First-principles data

Nb-substituted perovskite KTaO3 (1 Nb on Ta sites per 8 formula units), equilibrium R3m lattice, pseudocubic axes a, b, c from shortest to longest; DFT (PBEsol) (remark: the same calculation in PBEsol on the r2SCAN+rVV10 structure missed its lab check); electronic dielectric constant along a: 5.53; ion-clamped dielectric constant along b: 5.53; high-frequency dielectric constant along c: 5.53
three-N-backbonded Ga dangling bond plus NH2 near the interface between SiO2 and the polar faces of Al0.25Ga0.75N, 0.6 Å into Al0.25Ga0.75N from its metal-face (0001) plane, which forms interface 1 with SiO2; TASK (remark: one site in one model; a lower structure may be missing; the passivant also bonds to other atoms; its depth differs with its charge; the same calculation in HSE06 missed its lab check); Fermi level position above the Al0.25Ga0.75N VBM where the stable charge state changes between +2 and 0: 0.04 eV
CuAl2 in #140, Re randomly substituted for Cu, 2.9 defects per 100 lattice sites, i.e. 9% of the Cu sublattice; r2SCAN on PBEsol geometries; approximate relative contribution of copper to the PDOS at E_F: 44 %; approximate relative contribution of aluminum to the PDOS at E_F: 40 %; approximate relative contribution of rhenium to the PDOS at E_F: 16 %
rhombohedral Bi2Se3, substitutional phosphorus on the selenium site (P_{Se}), 6c Wyckoff site, 3 Bi neighbors, mean distance 2.85 Å; r2SCAN+rVV10; minimum P–Se interatomic distance in charge state +5: 2.26 angstrom; displacement of P from the lattice site in charge state +5: 2.28 angstrom